compound & symmetry & system & method & remark & length of the most stretched Rh–Rh bond at 48% tensile strain [Å] & length of the most stretched Rh–Rh bond at 51% tensile strain [Å] & length of the most stretched Rh–Rh bond at 54% tensile strain [Å] & length of the most stretched Rh–Rh bond at 57% tensile strain [Å] \\
\hline
Rh & Fm-3m & in uniaxial strain normal to (110), lateral lattice held & r2SCAN & run without spin, though a magnetic state lies lower at the highest stress; past the first instability in r2SCAN & 3.977 & 4.058 & 4.138 & 4.219 \\